First-principles data

compound & method & remark & Zr-for-Pd substitution energy vs. solid zirconium and palladium [eV] & solute segregation energy (zero at the corresponding site 3.9 Å deep, negative where this site is more stable) [eV] \\
\hline
Zr-doped Pd(100) (one substitutional dopant, site 1.9 Å below the surface) & r2SCAN+rVV10 on rescaled rev-vdW-DF2 geometries & the same calculation in rev-vdW-DF2 missed its lab check on pure metals & -4.38 & -0.27 \\